Calculated properties

At the rSCAN level, LaAlF6 in Fm-3m shows a calculated lowest direct bandgap of 7.332 eV.